Crystal	Case	Functional	Remark	²⁷Al CQ [MHz]
sapphire (aluminium oxide)	complex formed by an O vacancy and a substitutional Ge impurity at the Al site, charge 0, spin 1/2, about C1 symmetry, nucleus: Al with 5 O at 1.85 to 1.97 Å, 2.91 Å from the atom with the most spin	r²SCAN on HSE06 geometries	the sign means little, as η is near 1	1.88